Computed values

crystal	space group	method	bulk elastic modulus [GPa]
RbAuI3	C2/m, #12	r2SCAN+rVV10	15
SrNiN	Pnma, #62	r²SCAN	75